Simulation summary

According to PET-OMat-S (machine-learned potential), the point defect Cd_Pd in Ag2PdSn [No. 187] (1 of 9 replaced) has a substitutional energy of -0.6 eV.

At the r2SCAN meta-GGA level, the point defect Se_Cl (site 1 of 6) in KTcCl3 [No. 9] (1 of 24 replaced) shows a substitutional energy of 1.3 eV.